hafnium iridium telluride Hf<sub>6</sub>IrTe<sub>2</sub> (P-62m), Ir-193 Mossbauer data | r2SCAN | Mössbauer quadrupole splitting of iridium: 4.50 mm/s | main component V<sub>zz</sub> of the EFG tensor at Ir: 29.2 ×10²¹ V/m² | η<sub>Q</sub>(Ir): 0.00
Nb-V-Fe compound Nb<sub>2</sub>VFe<sub>3</sub> (R-3m) | r²SCAN+SOC | m<sub>L</sub>(Fe) with spins along the c direction: 0.039 μ_B
strontium gold phosphide SrAu<sub>2</sub>P<sub>4</sub> (Fddd), Au-197 Mossbauer data | r2SCAN | Mössbauer quadrupole splitting of gold: -8.06 mm/s | main component V<sub>zz</sub> of the EFG tensor at Au: -75.8 ×10²¹ V/m² | η<sub>Q</sub>(Au): 0.10
Ba-Au-In-Ga compound BaAuInGa<sub>2</sub> (Imm2) | r2SCAN | main component V<sub>zz</sub> of the EFG tensor at Au: -7.80 ×10²¹ V/m² | η<sub>Q</sub>(Au): 0.13
Ho2Au2In (P4/mbm) | r2SCAN | hyperbolic window width: 0.00 eV
V-Ni-Pt compound VNi<sub>5</sub>Pt<sub>6</sub> (Cmmm) | r²SCAN+SOC | V orbital magnetic moment (spin quantization axis along a): -0.002 μ_B
a-Sc<sub>0.7</sub>Si<sub>0.3</sub>O<sub>1.65</sub>/Si | r2SCAN (remark: a learned potential made the glass; this method failed its lab check) | dielectric layer mass density: 3.206 g/cm³ | relative permittivity of the insulating film at optical frequencies: 3.405
Sc-Ni-Sn compound Sc<sub>2</sub>Ni<sub>9</sub>Sn (P4/mmm) | r²SCAN+SOC | magnetocrystalline anisotropy energy per unit volume: 0.028 MJ/m³ | E<sub>MCA</sub>: 0.0033 meV per magnetic atom
Na2Ca2(CO3)3 (Amm2), at 300 K | r2SCAN | b-axis lattice thermal conductivity: 1.9 W m⁻¹ K⁻¹
RuVSe4 (P1) | r²SCAN+rVV10 | 4d-projected electron count per Ru site in the occupied bands: 6.9 | band center ε_4d − E<sub>F</sub> of occupied Ru states: -3.20 eV | 3d-projected electron count per V site in the occupied bands: 3.8 | band center ε_3d − E<sub>F</sub> of occupied V states: -2.54 eV | 4p-projected electron count per Se site in the occupied bands: 4.3 | band center ε_4p − E<sub>F</sub> of occupied Se states: -3.52 eV
Pb<sub>2</sub>ZrTiO<sub>6</sub>(100) [I4mm] [perovskite (110)] deposited on InBr(110) [Cmcm] | r²SCAN+rVV10 | separation work: 0.52 J/m^2 | dipole-induced potential shift at the interface: -2.16 eV
Lu<sub>6</sub>Ge<sub>4</sub>O<sub>17</sub> (P2/c), Sb<sub>Ge</sub> defect, 4g site at (0.28, 0.08, 0.23), under growth conditions most favorable to the defect | r²SCAN with HSE06 band edges | defect formation energy with E<sub>F</sub> halfway between the VBM and CBM: 1.25 eV
Ti-Ir-Ag compound Ti<sub>4</sub>IrAg (P4/mmm) | r2SCAN | main component V<sub>zz</sub> of the EFG tensor at Ir: -6.62 ×10²¹ V/m² | η<sub>Q</sub>(Ir): 0.00 | unsigned quadrupole coupling constant (QCC) of Ir: 131 MHz | position of the highest-frequency peak in the iridium NQR spectrum: 65.3 MHz
Sr-Mg-Au compound SrMg<sub>11</sub>Au (C2/m) | r2SCAN | unsigned quadrupole coupling constant (QCC) of Au: 32.7 MHz | position of the highest-frequency peak in the gold NQR spectrum: 16.4 MHz
Ba<sub>2</sub>FeSbO<sub>6</sub> (Fm-3m) | r²SCAN+SOC | m<sub>L</sub>(Fe) with spins along the c direction: 0.018 μ_B | Fe orbital magnetic moment (spin quantization axis along a): 0.018 μ_B
hexagonal gallium telluride (P6<sub>3</sub>/mmc), holes | r²SCAN+SOC (remark: The undoped crystal's own electrons and holes change the coefficient by 10 μV/K or more up to 10¹⁸ per cm³ at 600 K and up to 10¹⁹ at 900 K, and the second set's often at heavier doping and lower temperature too. Those values hang on the gap, and on giving electrons and holes the same relaxation time. r2SCAN usually makes a gap too narrow. HSE06 gives these bands a gap of 0.78 eV) | absolute Seebeck coefficient S(T = 900 K) at doping level N = 1e+18 cm⁻³: 9 uV/K
NaTlMoBr6 (P-31c) | r²SCAN+SOC | m<sub>L</sub>(Tl) with spins along the c direction: 0.003 μ_B | m<sub>L</sub>(Mo) with spins along the c direction: -0.036 μ_B | orbital moment μ<sub>L</sub> of Tl with magnetisation parallel to [110]: 0.001 μ_B | orbital moment μ<sub>L</sub> of Mo with magnetisation parallel to [110]: -0.033 μ_B | orbital moment μ<sub>L</sub> of Br with magnetisation parallel to [110]: 0.004 μ_B
Sb<sub>2</sub>TeSe<sub>2</sub>(0001) [R3m] deposited on ZnTe(110) [F-43m] | r²SCAN+rVV10 | dipole-induced potential shift at the interface: 0.01 eV
ZrTi2AuO (P4/mmm), 197Au Mössbauer spectrum | r2SCAN | η<sub>Q</sub>(Au): 0.00
palladium aluminum iridium oxide PdAlIrO<sub>6</sub> (P-31c) | r2SCAN | main component V<sub>zz</sub> of the EFG tensor at Ir: 13.2 ×10²¹ V/m² | η<sub>Q</sub>(Ir): 0.00
CaIn(PO4)2 (C2/m) | r2SCAN | single-crystal elastic constant C44: 38.7 GPa | single-crystal elastic constant C35: -0.2 GPa
Sc-Ni-Ag compound ScNi<sub>4</sub>Ag (F-43m) | r2SCAN | spin-wave stiffness: 322 meV Å² | A<sub>exch</sub>: 2.1 pJ/m
Co-Ni-Pd compound CoNi<sub>2</sub>Pd<sub>6</sub> (Fmmm) | r2SCAN | unsigned quadrupole coupling constant (QCC) of Ni: 26.2 MHz | position of the highest-frequency peak in the nickel NQR spectrum: 13.1 MHz
Bi<sub>12</sub>GeO<sub>20</sub>(100) [I23]/GaN(100) [F-43m] | r²SCAN+rVV10 with HSE06 band edges (remark: this method missed its lab check) | conduction band offset ΔE<sub>c</sub> (positive if lower in the substrate): -0.21 eV